Computed values

We ran r2SCAN meta-GGA on a (110) slab of Mg3ZnS4 (Pmn21) and found that its surface energy is 0.59 J/m2.
We ran r2SCAN meta-GGA on a (211) slab of double perovskite barium indium niobate and found that its surface energy is 1.31 J/m2.
When a (001) slab of CuAu-type silver indium disulfide is calculated with r2SCAN+rVV10 (remark: may be polar), the surface energy is 1.23 J/m2.
When a (010) slab of LiCuCl4 (P21/c) is calculated with r2SCAN+rVV10, the surface energy is 0.29 J/m2.
We ran r2SCAN meta-GGA on the (0001) surface of GdAgSe2 (R-3m) (remark: may be polar) and found that its surface energy is 0.84 J/m2.
We ran r2SCAN+rVV10 on a (101) slab of MgInGaTe4 (I-4) (remark: may be polar) and found that its surface energy is 0.59 J/m2.
We ran r2SCAN meta-GGA on a (0001) slab of WC-type molybdenum mononitride (P-6m2) and found that its surface energy is 1.59 J/m2.
When a (131) slab of Ho3GaS6 (Cmc21) is calculated with r2SCAN meta-GGA, the surface energy is 0.70 J/m2.
When the (100) surface of BaGd2ZnO5 (Pnma) is calculated with r2SCAN meta-GGA, the surface energy is 1.15 J/m2.
We ran r2SCAN meta-GGA on a (221) slab of β-elemental tantalum (P42/mnm) and found that its surface energy is 2.85 J/m2. In the lab, Ta (Im-3m) shows a mean surface energy of 2.5 J/m² (solid-vapor, at the melting point).
When a (10-10) slab of BaCuSb (P63/mmc) is calculated with r2SCAN meta-GGA, the surface energy is 0.61 J/m2.
When the (121) surface of Ba3SiO (Pnma) is calculated with r2SCAN meta-GGA (remark: perhaps lowered by a distortion), the surface energy is 0.49 J/m2.